Computed values

lutetium indium zirconium nitride (Lu27In7ZrN35) in R3, no. 146, (10-14)-oriented surface | r²SCAN | surface energy: 1.86 J m-2
manganese oxide (Mn15O16) in I4_1/amd, no. 141, ion: Cu, by: interstitial, directions: 1 | r2SCAN+U (on a learned potential's structures, which DFT didn't relax again where its forces were small, with any size correction from that potential's own relaxations) (remark: here with no correction for the supercell's size) | interstitial Cu migration barrier along the lowest-energy path: 3.35 eV
barium palladium oxide (Ba3PdO4) in Pmmm, no. 47 | r²SCAN | total magnetic moment per atom: 0.00 Bohr magnetons per atom
Ni7FeGe8Te8O48 in P-3, no. 147 | r2SCAN+U | calculated energy gap: 1.37 eV